Computed values

kesterite-type Cu2ZnGeTe4, iridium substitutional on copper (site 2 of 2), on 1 of 8 sublattice sites by MACE-MPA-0 (machine-learned potential) -> substitutional energy 1.13 eV
cubic RhPtGe (#216), nickel substitutional on rhodium, on 1 of 8 sublattice sites by r2SCAN-L (remark: doubtful: it includes the strain energy of another functional's geometry) -> substitutional energy 0.46 eV
trigonal TiSnSe4 (#164), aluminum substitutional on tin, on 1 of 6 sublattice sites by SG4 (remark: doubtful: it includes the strain energy of another functional's geometry) -> substitutional energy -0.70 eV
triclinic Hf3Sb (#1), arsenic substitutional on antimony, on 1 of 8 sublattice sites by r2SCAN meta-GGA -> substitutional energy -0.98 eV
tetragonal Pt3Al (#140), titanium substitutional on aluminum, on 1 of 8 sublattice sites by GGA-PBEsol -> substitutional energy -0.90 eV
tetragonal tantalum arsenide (TaAs) (#109), tungsten substitutional on arsenic, on 1 of 18 sublattice sites by r2SCAN+rVV10+SOC (remark: doubtful: it includes the strain energy of another functional's geometry) -> substitutional energy 4.62 eV
PdCoO2 delafossite, copper substitutional on palladium, on 1 of 7 sublattice sites by r2SCAN meta-GGA -> substitutional energy 0.05 eV
Sn5Ge3Si4 (P3m1), As substituting for Ge (next to 3 Ge and 1 Sn), 1 in 9 by rev-vdW-DF2 (remark: doubtful: it includes the strain energy of another functional's geometry) -> substitutional energy 0.23 eV
La2IrIn8 (Cmmm), Hf substituting for La, 1 in 6 by SevenNet-0 (machine-learned potential) -> substitutional energy 1.72 eV
monoclinic Hf6PdCu (#12), silver substitutional on copper, on 1 of 4 sublattice sites by PET-MAD-S 1.6 (machine-learned potential) -> substitutional energy 0.36 eV
Ba2Mg6Ge3 (P31m), Ga substituting for Ge, 1 in 9 by r2SCAN meta-GGA -> substitutional energy 0.62 eV
trigonal InGaPSb (#156), arsenic substitutional on antimony, on 1 of 9 sublattice sites by AM05 (remark: doubtful: it includes the strain energy of another functional's geometry) -> substitutional energy -0.33 eV
tetragonal ZrTiIr2Co2Zn2 (#115), sodium substitutional on zirconium, on 1 of 4 sublattice sites by r2SCAN+SOC (remark: doubtful: it includes the strain energy of another functional's geometry) -> substitutional energy 4.15 eV
L12 FePd3 (#221), vanadium substitutional on iron, on 1 of 8 sublattice sites by r2SCAN+rVV10 (remark: doubtful: it includes the strain energy of another functional's geometry) -> substitutional energy -0.48 eV
cubic BZO, lutetium substitutional on barium, on 1 of 8 sublattice sites by HSE06 hybrid DFT (remark: doubtful: it includes the strain energy of another functional's geometry) -> substitutional energy 2.42 eV
tetragonal Sr4PbS5 (#139), antimony substitutional on sulfur (next to 6 Sr), on 1 of 25 sublattice sites by r2SCAN+rVV10 -> substitutional energy 4.53 eV